Simulation summary

With r²SCAN+U, we obtain for antipovite (Cu5O2(PO4)2) a shear modulus of 41 GPa and a Young's modulus of 105 GPa.
With spin-polarised G₀W₀@HSE06, we obtain for Ca2VO3 in C2/m (start: HSE06) a margin from the conduction edge up to the lowest empty d level by G0W0 from HSE06 of 0.15 eV.
Calculations on Fe1 La3 O6 in Cmc2_1 with r²SCAN+U yield a calculated band gap of 3.19 eV.
With rev-vdW-DF2, we obtain for brucite (Mg(OH)2) a net magnetic moment of 0.00 μB/atom.
Calculations on Cd1 F6 K2 Zn1 in P4/mmm with r2SCAN meta-GGA yield a shear modulus of 30 GPa and a Young's modulus of 78 GPa.
With r2SCAN meta-GGA, we obtain for Mg1 O4 Zn3 in I4/mmm a density of 6.13 g/cm³, an energy above competing phases of 73 meV/atom and a cohesive energy of 4.07 eV/atom.
With r2SCAN meta-GGA, we obtain for the (121) face of Co4 Pt1 in I4/m a surface energy of 2.00 J/m2.
With a photovoltaic cell's simulation (drift-diffusion, with G0W0's gap and AMSET on r²SCAN's bands), we obtain for Cs2 Mo1 S4 in Pnma (light: 405, lifetime: 1, gap: G0W0, bands: semilocal) a cell efficiency under the laser at 405 nm of 0.00 %.
Calculations on Hf1 Ni5 in F-43m with r2SCAN meta-GGA yield a bulk modulus of 205 GPa.
With r²SCAN+rVV10, we obtain for Ga1 In3 Sb4 in I-42m a net magnetic moment of 0.00 μB/atom.
With r2SCAN meta-GGA, we obtain for As1 Hg1 P1 in I2_12_12_1 a formation energy of 0.04 eV/atom.
Calculations on Ag4 Hg3 Se9 Sn2 in P1 with G0W0 with the Wannier-Mott model (from r²SCAN) (remark: with the binding by the Wannier-Mott model) yield a calculated optical gap by G0W0 and the Bethe-Salpeter equation of 1.00 eV and an energy of the lowest direct exciton by G0W0 and the Bethe-Salpeter equation of 1.00 eV.
With r²SCAN+rVV10, we obtain for Hg1 Mg1 Te4 Zn2 in I-42m a shear modulus of 18 GPa and a Young's modulus of 47.1 GPa.
Calculations on Ti10Sn3Sb3 in P-62m with r2SCAN meta-GGA yield a largest atomic moment of 0.43 μB, a magnetisation of 0.09 T, a size of the spin polarisation at Fermi level of 1 % and a lead of parallel spins over the best other order of 11 meV per magnetic atom.
Calculations on Ta3NbV4O20 in Pm with HSE06 hybrid DFT yield a calculated least direct gap of 3.50 eV and a calculated band gap with spin-orbit coupling of 3.46 eV.
With r²SCAN+rVV10, we obtain for the (301) surface of P2O3F4 in Pcca a surface energy of 0.16 J/m2.